First-principles data

1. MgLaSi2 (magnesium lanthanum silicide) (I4_1/amd, #141), (110)-oriented surface, 7.6 Å film: DFT-HSE06 calculated band-gap energy 0.00 eV
2. TiNb3C2N2(100) surface (I4/mmm, #139), 10.9 Å film: DFT-PBEsol specific surface energy 1.57 J/m2
3. LaRhNiP2 (lanthanum rhodium nickel phosphide) (Cmme, #67), Al_Ni, 1 in 6: PET-OMat-S (machine-learned potential) ΔE_sub 1.52 eV
4. NaIrPb2O6 (R3), neutral H interstitial, 40-atom cell, from the pure elements: DFT-r2SCAN defect formation enthalpy ΔHf -0.81 eV
5. Mg2Ga (P-62m), Sn substituting for Mg (13-fold site), 1 in 18: DFT-r2SCAN (remark: doubtful) DOS within ~0.4 eV of EF 0.309 states/eV per atom
6. anti-ThCr2Si2-type Gd2BiO2, F_O, 25% F: DFT-PBEsol DOS within ~0.4 eV of EF 0.715 states/eV per atom, spin polarization P close to the Fermi level -75.81 %, total spin moment ms of the cell 27.66 Bohr magnetons, max. atomic spin moment ms 6.789 Bohr magnetons
7. antifluorite K2OsBr6: TASK DOS within ~0.4 eV of EF 0.410 states/eV per atom, spin polarization P close to the Fermi level -99.96 %, max. atomic spin moment ms 1.652 Bohr magnetons
8. MnFeSi (P-62m): PBEsol+DMFT maximum long-time d-shell magnetic moment in the paramagnetic phase 2.803 Bohr magnetons, largest instantaneous d-shell magnetic moment 3.126 Bohr magnetons
9. Li2Ba2ZrS5 (lithium barium zirconium sulfide) (C2/m, #12), (010)-oriented surface, 4.0 Å film: rVV10 valence band maximum below the vacuum level 5.42 eV
10. GeSi13C2 (Cm, #8), V_Si^{×} (site 3 of 10), 32-atom cell, from the pure elements: PET-OMat-S (machine-learned potential) defect formation enthalpy ΔHf 1.52 eV
11. Hf3ZrS2Se6 (Pm, #6), 2D form, 2 layers: HSE06+D3 valence band maximum below the vacuum level 6.24 eV
12. Pt2CuZn (I4/mmm): DFT-r2SCAN lattice constant a 3.974 angstrom, cell parameter along the c axis 6.987 angstrom, ρ 15.63 g/cm^3, mean NN distance 2.646 angstrom, minimum interatomic distance 2.646 angstrom
13. CsRbC2O2 (Cmcm, #63): DFT-HSE06 average distance from Rb to its 9 nearest neighbors 3.127 angstrom
14. Gd2Mo3O12 (P-421m), Cl substituting for O (site 3 of 4), 1 in 24: DFT-r2SCAN (remark: doubtful: it includes the strain energy of another functional's geometry) ΔE_sub 2.64 eV
15. intermetallic CuNi3Al6 (Amm2, #38): DFT-r2SCAN DOS within ~0.4 eV of EF 0.217 states/eV per atom
16. intermetallic Sr2Pd3Au3Ga2 (C2/m, #12): DFT-PBEsol E_form -0.59 eV/atom
17. Th5Pb4 (P63/mcm), Sn substituting for Pb (8-fold site), 1 in 16: r2SCAN+SOC DOS within ~0.4 eV of EF 0.756 states/eV per atom
18. Rb2MnCl4 (rubidium manganese chloride) (I4/mmm, #139), I_Cl (next to 1 Mn), 1 in 16: r2SCAN+rVV10 (remark: doubtful: it includes the strain energy of another functional's geometry) ΔE_sub 0.92 eV
19. rocksalt MgTe: PET-OMat-S (machine-learned potential) isotropic shear modulus μ (Hill approximation) 31.76 GPa, Young's modulus (Voigt–Reuss–Hill average) 77.47 GPa, polycrystalline Poisson's ratio ν (Hill average) 0.220, polycrystalline P-wave velocity 4.321 km/s, transverse elastic wave velocity in the polycrystal 2.590 km/s, Debye temperature from elastic constants 285.6 K
20. intermetallic Cr2FeAl (F-43m, #216): DFT-r2SCAN (remark: doubtful) E_form 0.01 eV/atom
21. YIrGa (Pnma), (001) surface, 3.8 Å film: r2SCAN+SOC calculated band-gap energy 0.00 eV
22. InGa3Se4 (indium gallium selenide), 2D form: DFT-HSE06 calculated largest eigenvalue gap in the neighborhood of the Fermi level 2.584 eV, calculated occupied-unoccupied gap 2.584 eV
23. SrAuGa2Sn (Imm2), (100) surface, 4.4 Å film: DFT-PBEsol specific surface energy 0.80 J/m2
24. TlFeF6 (R-3), neutral F interstitial, 32-atom cell, from the pure elements: vdW-DF-cx (remark: doubtful: it includes the strain energy of another functional's geometry) defect formation enthalpy ΔHf -0.08 eV